First-principles data

SiGe in Cc (-3% biaxial strain in the (010) plane) was studied in DFT (r2SCAN) (remark: doubtful: the gap is so narrow that the bands may be crossed or inverted), where its calculated band gap equals 0.11 eV. In the lab, Si0.5Ge0.5 (alloy, amorphous) shows an optical gap of 1.45 eV (film, hydrogenated a-Si,Ge:H, about 50 at.% Ge, glow discharge, Tauc plot).